Computed values

| formula | space group | system | theory | remark | result |
|---|---|---|---|---|---|
| SeZr3(231) surface | P4_2/n, No. 86 | - | r²SCAN | - | workfunction 3.53 eV |
| thulium(III) telluride (Tm2Te3) | Fddd, No. 70 | (100) facet | r²SCAN | - | E_surf 0.40 J/m^2 |
| Pt2As | P63/mmc | - | r²SCAN | - | V/N 17.1 Å^3/atom |
| N4Pr2TaTb(20-1) surface | C2/c, No. 15 | - | r²SCAN | on (20−1), N next to Pr, H to N and Pr | ΔE‡_diss(NH3*, r²SCAN) 0.40 eV; TS energy for NH3 bond scission calculated with the r2SCAN meta-GGA -0.32 eV |
| CuVO4 | Imma | - | r2SCAN+U+rVV10 | - | V/N 10.6 Å^3/atom |
| La4IrCu2Si3HCl | P3m1 | - | r²SCAN | - | incompressibility 75 GPa |
| Ga2N4SiZn | Pmn2_1, No. 31 | - | HSE | - | theoretical band gap Eg 4.14 eV |
| Cd2S4Sn | I-42m, No. 121 | - | HSE06+D3 | - | formation enthalpy -0.60 eV/atom |